Compound, Space group, System, Theory, ¹⁷O hyperfine coupling (A_xx + A_yy + A_zz)/3 [MHz], "Oxygen-17 anisotropic hyperfine constant b, defined by A∥ = a + 2b [MHz]", Quadrupolar coupling constant χ of oxygen-17 [MHz], net spin within the atom's Voronoi cell [electrons]
α-quartz SiO2, P3221, "Al on Si's site next to C on Si's site, charge +1, spin 1, about C1 symmetry, nucleus: O with 1 Si at 1.60 Å and 1 Al at 1.68 Å, 5.17 Å from the atom with the most spin", DD-PBE0 on HSE06 geometries, -2.10, -3.34, -4.05, 0.035